DFT results

Ba1 Br9 Cs3 Pb2 in P3̄m1 | r2SCAN+rVV10 | Cs 5p orbital occupancy per atom 6.0 | Cs 5p-band center vs. VBM (occupied states) -7.76 eV | Ba 5p orbital occupancy per atom 6.0 | Ba 5p-band center vs. VBM (occupied states) -11.82 eV | Pb 6s orbital occupancy per atom 2.0 | Pb 6s-band center vs. VBM (occupied states) -6.43 eV
Ag2 Mg1 Sn1 in P4/mmm | r²SCAN | Fermi-level DOS including spin-orbit effects 0.32 per eV per atom
Au1 Ir1 Zn2 in I4/mmm | r²SCAN | bare conduction-electron plasma energy E_p 6.76 eV | lowest principal unscreened plasma frequency 6.00 eV | lowest plasmon frequency 16.16 eV | plasmonic figure of merit −ε′/ε″ at 633 nm 0.33 | solar absorptance of an opaque sample 37 % | luminous transmittance T_lum for a 10 nm thin film 28 %
K1 Nb1 S2 in P6₃/mmc | r²SCAN | bulk elastic modulus 78 GPa
TiCrIr2B2 in P-62m | r²SCAN | relative change in magnetic moment per unit volumetric strain, (dM/M)/(dV/V) 2.36 | modulus of hydrostatic compression 266 GPa
Au2 Pd7 Y3 in R3̄m | r²SCAN | R(450 nm) 59 % | R(550 nm) 58 % | R(633 nm) 60 % | R(650 nm) 60 %
Co4 Ge7 Zr4 in I4/mmm | r²SCAN | mean atoms-in-molecules (AIM) basin volume for Zr 14.4 Å³ | mean atoms-in-molecules (AIM) basin volume for Co 12.1 Å³ | mean atoms-in-molecules (AIM) basin volume for Ge 17.3 Å³
Ca2 F8 Mo1 in C2/m | r2SCAN+U | electron density-of-states effective mass 6.4 m_0 | effective density of states in the conduction band at 300 K 4.1e+20 cm⁻³ | gap to the next-higher conduction band in the same spin channel 1.39 eV | energy separation to the opposite-spin conduction band minimum 0.93 eV | hole mass 8.3 m_0 | m_h* (DOS) 4.9 m_0
S12 Sb5 Ta2 in C2/m | r2SCAN+rVV10 | density of states at the Fermi level 0.18 per eV per atom
Bi1 Mg2 Na3 O6 in C2/m | r²SCAN | V_zz(Bi) 8.89 ×10²¹ V/m² | asymmetry parameter of the electric field gradient at Bi 0.14 | magnitude of e²qQ/h at the Bi site 90.7 MHz | highest-frequency Bi NQR line 15.1 MHz | V_zz(Mg) 0.65 ×10²¹ V/m² | asymmetry parameter of the electric field gradient at Mg 0.06
Hf1 Rh4 Ti1 Zn2 in P4/mmm | r²SCAN | magnitude of e²qQ/h at the Ti site 0.591 MHz | highest-frequency Ti NQR line 0.127 MHz | V_zz(Rh) 0.30 ×10²¹ V/m² | asymmetry parameter of the electric field gradient at Rh 0.61
Ba2BiScO5 in Cmc21 | HSE06 | calculated min. direct gap 3.41 eV | calculated band gap with SOC 2.79 eV | calculated minimum direct band gap with spin-orbit coupling 3.11 eV